Computed values

compound; theory; remark; W_sep referenced to bulk-cut surfaces after relaxation [J/m^2]
Σ31 (51-60) twin boundary in WC-type TaN; DFT (r2SCAN); "not checked against measurements; a lower structure may exist"; 3.87